{"compound": "monoclinic SnMgP2O8", "space_group": "C2/m, #12", "system": "biaxially strained by -1.5% in the (100) plane, cell otherwise fixed", "method": "PBEsol", "calculated band gap Eg [eV]": 3.04}
{"compound": "orthorhombic HfSr2S4", "space_group": "Pbam, #55", "method": "r²SCAN", "remark": "without LO-TO splitting", "highest phonon wavenumber at q = 0 (without LO–TO splitting) [cm-1]": 337}
{"compound": "orthorhombic silver thiophosphate", "space_group": "Pmn21, #31", "method": "r²SCAN", "E_form [eV atom⁻¹]": -0.29}
{"compound": "monoclinic VNbO5", "space_group": "P21/m, #11", "method": "CHGNet 0.3.0+D3(BJ) (machine-learned potential)", "isotropic shear modulus μ (Hill approximation) [GPa]": 24.79, "polycrystalline Young's modulus (Hill) [GPa]": 65.59, "highest Γ-point phonon frequency of the simulation cell [cm-1]": 951.8, "mixing energy relative to V2O5 and Nb2O5 in the P21/m structure [meV per atom]": 11.27, "Poisson's ratio (Hill)": 0.323}
{"compound": "Li2TiF6", "space_group": "P-31m", "method": "HSE06", "remark": "doubtful: it includes the strain energy of another functional's geometry", "E_form [eV atom⁻¹]": -3.40}
{"compound": "tetragonal Pd3YP", "space_group": "I4mm, #107", "method": "LDA", "electronic density of states near the Fermi level (within about 0.2 eV) [states/eV per atom]": 0.564}
{"compound": "orthorhombic Pd3CoSi8", "space_group": "Cmmm, #65", "method": "PBEsol", "bulk elastic modulus [GPa]": 150}
{"compound": "orthorhombic antimony pentasulfide", "space_group": "Fdd2, #43", "method": "evGW0@r2SCAN", "calculated Eg (direct) [eV]": 3.686}
{"compound": "orthorhombic Al2PSb", "space_group": "Pmn21, #31", "method": "r²SCAN", "E_form [eV atom⁻¹]": -0.43}
{"compound": "TiRhAg", "space_group": "C2/c", "method": "r²SCAN", "atomic volume [Å3/atom]": 15.5}
{"compound": "rhombohedral SbAlF6", "space_group": "R-3, #148", "system": "at the lattice parameters of IrAlF6", "method": "HSE06", "calculated band gap Eg [eV]": 5.56}
{"compound": "triclinic SnTlAgCl5F", "space_group": "P1, #1", "method": "r²SCAN", "remark": "doubtful", "electron effective mass m* [m0]": 1.91}
{"compound": "monoclinic AlRhBr6", "space_group": "C2, #5", "method": "rVV10", "remark": "without LO-TO splitting", "highest phonon wavenumber at q = 0 (without LO–TO splitting) [cm-1]": 286}
{"compound": "monoclinic Na2K2SiO4", "space_group": "C2/m, #12", "method": "HSE06", "atomic volume [Å3/atom]": 13.6}
{"compound": "kesterite-type ZnCu2GeTe4", "system": "uniaxial strain ∥ [100]: +1%", "method": "SevenNet-l3i5 (machine-learned potential)", "atomic volume [Å3/atom]": 28.0}
{"compound": "monoclinic NbTaK2O6", "space_group": "Cm, #8", "method": "HSE06", "calculated band gap Eg [eV]": 3.36, "experimental value": "KTa0.5Nb0.5O3 (alloy): band gap = 3.6 eV"}